Computed values

With r2SCAN+rVV10, we obtain for a freestanding ZrO2 membrane with (111) faces and 5 cation layers, derived from the polar oIII polymorph (Pca2_1) (polar axis c, with 4 H2O taken up on each face per 46 Å² cell) (remark: this method missed its lab check; includes the effect of the field from its faces' net charge) an E_ads per H2O on the clean slab (negative if exothermic) of -1.265 eV.
Calculations on a freestanding Hf0.5Zr0.5O2 membrane with (001) faces and 4 cation layers, derived from the polar oIII polymorph (Pca2_1) (polar axis c, Hf and Zr in alternate planes, with 1 × (OH⁻ added on the positive face and H⁺ added on the negative face) per 26 Å² cell) with one-shot HSE06 on r2SCAN+rVV10 orbitals and geometries (remark: not checked against measurements; rough, as the bare film leaves this phase) yield a H2O adsorption energy per pair of charges placed on the faces, relative to the clean slab (negative if exothermic) of -0.541 eV.
Calculations on a free-standing (011) film of 8 cation layers cut from polar orthorhombic (Pca21) HfO2 (polar axis c, with 1 × (F⁻ added on the positive face and H⁺ added on the negative face) per 37 Å² cell) with HSE06 on r2SCAN+rVV10 geometries (remark: not checked against measurements; rough, as the bare film leaves this phase) yield a HF adsorption energy per pair of charges placed on the faces, relative to the clean slab (negative if exothermic) of -1.450 eV.